Simulation summary

Within harmonic transition-state theory on RPBE//rev-vdW-DF2, the reaction Ti(cyclo[CCHCHCHCH])* → Ti* + cyclo[CCHCHCHCH]* on Al-terminated γ-TiAl(110) precovered with 15.3 Al per nm² (1.37 nm² cell) (remark: the surface itself rearranges; the layer rearranges into a higher form than its reference, and a lower one may exist; the barrier may be far too high, as the path may not begin at the reactant's lowest pose; only an estimate, as no saddle converged) is found to have a log10 k_fwd (s⁻¹) at 200 °C of -8.4, a log10 k_fwd (s⁻¹) at 300 °C of -4.6 and a log10 k_fwd (s⁻¹) at 400 °C of -1.9.

Within transition-state theory on PBEsol, an isolated W adatom at the A step of stepped Rh(111) (square microfacet) (remark: the same calculation in r2SCAN+rVV10 missed its lab check on barriers; the adatom is metastable, as it's lower once it enters or rearranges the surface; the prefactor is assumed, and may be tenfold off) is found to have a kex,down per path (T = 25 °C) of 3.5e+08 s⁻¹, a kex,down per path (T = 100 °C) of 2.2e+09 s⁻¹, a kex,down per path (T = 250 °C) of 1.7e+10 s⁻¹ and a kex,down per path (T = 400 °C) of 5.3e+10 s⁻¹.

A Hf atom (bonded to 4 O at 2.04 to 2.17 Å, 1 C at 2.07 Å and 1 N at 2.32 Å; bonded to the added C; 2.3 Å into the monoclinic HfO2(010) from the electrode's outer plane) at interstitial C (2.1 Å into the monoclinic HfO2(010) from the electrode's outer plane) in a stack of TiN(001)/HfO2(010)/TiN(001) heterostructure with HfO2 in the monoclinic phase was studied in PBEsol ΔSCF on r2SCAN geometries (remark: atoms' shifts narrowly missed their lab check; one small model of the interface; the stack has a lower, rebuilt form; includes a wider rearrangement of the stack; atoms move off their sites; the oxide's binding energies are probably too high), where its Hf 4f binding energy relative to gas-phase HfF4 (solid referenced to the Fermi level, gas to the vacuum level) equals -9.49 eV.

Within RPBE//rev-vdW-DF2, the bond-breaking step CFO* → CF* + O* on oxygen-precovered ruthenium (0001), 9.8 O nm⁻² (1.02 nm² cell) (remark: not checked against measurements) is found to have a ΔE_rxn (species adsorbed separately) of 0.12 eV.

Within r2SCAN+rVV10, a loss peak (mostly the O-H stretch of OH bonded to two Al; the higher in wavenumber of 2 such) in the infrared difference spectrum (after less before, reacting groups only, field normal to the surface, 20 cm-1 line width) of the step O-H* + Si(nPr)Cl3 → O-Si(nPr)Cl2* + HCl on hydroxylated α-Al2O3(0001) (15.3 bridging OH/nm²) (1.4 nm² cell) (remark: not checked against measurements; the product may have lower forms) is found to have an IR band strength lost per cell, taken as that of one line with the same peak amplitude of 36 km/mol.

Within HSE06 hybrid DFT, a Ge vacancy near the SiO2/Si0.5Ge0.5(001) interface (Si0.5Ge0.5 strained to Si) (9.0 Å into the Si0.5Ge0.5 from interface 2, at a site bonded to 2 Ge + 2 Si, Fermi level at the VBM of Si0.5Ge0.5, against Ge) (remark: one site in one model; the defect moves or rebonds away from this site; not checked against measurements) is found to have a defect formation energy in charge state -3 of 5.03 eV.

Al on Si's site next to Zr on Si's site in alpha-quartz SiO2 (space group P3221) (charge 0, spin 1/2, about C1 symmetry, nucleus: Si with 4 O at 1.60 to 1.62 Å, 3.46 Å from the atom with the most spin) was studied in r2SCAN on HSE06 geometries (remark: HSE06, which gave the structure, may spread the hole too far), where its integrated spin magnetization in the atom's Voronoi volume equals -0.002 electrons.

Within r2SCAN meta-GGA, an O atom (bonded to 3 In and 1 Ga; 3.72 Å from the defect) at an O vacancy (charge +2; the missing O was bonded to 3 In; nearest metals In at 2.3 Å, In at 2.6 Å, Ga at 2.9 Å, In at 3.3 Å and Ga at 3.4 Å) in a-In-Ga-O (cation ratio In:Ga = 2:1) (remark: not checked against measurements; a learned potential made the glass; without the cell's charged background, about 0.2 eV higher per unit of positive charge; with the core hole its sign may differ) is found to have an initial-state chemical shift of the O 1s binding energy from its mean in the defect-free film of -0.02 eV and an initial-state O 1s core-level binding energy shift relative to the same atom in the defect-free structure of -0.11 eV.

A complex of an oxygen self-interstitial and a silicon-on-hafnium substitution (O(i)–Si(Hf)) in ordered Hf0.5Zr0.5O2 (space group Pc, monoclinic) (polar orthorhombic phase, Hf and Zr in alternate (001) planes, charge +2, at a 4-fold site of O, C1 symmetry, local vibrational mode: the 2nd highest of 5) was studied in PBEsol at r2SCAN's lattice (remark: its lab check passed, but had no case like this), where its wave number within the harmonic approximation equals 894 1/cm.

An iron-on-titanium substitution (Fe(Ti)) in rutile TiO2 (space group P42/mnm, tetragonal) (charge -1, spin 5/2, about D2h symmetry, nucleus: Ti with 6 O at 1.90 to 2.05 Å, 3.51 Å from the atom with the most spin, mean of 4 alike) was studied in HSE06 hybrid DFT (remark: hardly checked against measurements for such a metal), where its A_iso(⁴⁷Ti) equals -0.40 MHz and its ⁴⁷Ti anisotropic hyperfine coupling b (A∥ = a + 2b) equals -0.14 MHz.

Iron diffusion by exchange with a vacancy in molybdenum phosphide (MoP) (space group P-6m2, hexagonal) (on Mo's site, paired with a vacancy of Mo) was studied in PBEsol on r2SCAN geometries (remark: not checked against measurements), where its Eb(solute–vacancy), with Eb > 0 for attraction equals 0.05 eV.

An O atom (bonded to 2 In, 1 Ga and 1 Zn; 3.73 Å from the defect) at interstitial H (charge +1; as a hydroxyl; nearest metals Ga at 2.3 Å, In at 2.6 Å, In at 2.7 Å, In at 2.9 Å and In at 2.9 Å) in amorphous InGaZnO_x (In/Ga/Zn molar ratio 2/3/1) was studied in r2SCAN meta-GGA (remark: not checked against measurements; a learned potential made the glass; without the cell's charged background, about 0.2 eV higher per unit of positive charge; with the core hole its sign may differ), where its initial-state chemical shift of the O 1s binding energy from its mean in the defect-free film equals -0.08 eV and its initial-state O 1s core-level binding energy shift relative to the same atom in the defect-free structure equals 0.09 eV.